rhombohedral Sr2TeSe (R-3m) was studied in r2SCAN+rVV10, where its root-mean-square displacement of strontium along the c axis at 298 K equals 0.103 Å, its root-mean-square displacement of strontium perpendicular to the c axis at 298 K equals 0.103 Å, its root-mean-square displacement of tellurium along the c axis at 298 K equals 0.099 Å, its root-mean-square displacement of tellurium perpendicular to the c axis at 298 K equals 0.101 Å, its root-mean-square displacement of selenium along the c axis at 298 K equals 0.101 Å and its root-mean-square displacement of selenium perpendicular to the c axis at 298 K equals 0.100 Å. Within r2SCAN, monoclinic Ti2ZrPb3O9 (Cm) is found to have a largest electro-optic tensor element rij of 39.1 pm/V, a largest EO figure of merit n³r of 551 pm/V and a max. EO figure of merit n³r/εr (εr parallel to the field) of 8.12 pm/V.